At the HSE06 level, ordered AgSn₀.₅Ge₀.₅SiP₃ (space group P1) shows an energy of mixing from AgGeSiP3 and AgSnSiP3 in the Cm structure of 3.302 meV/atom.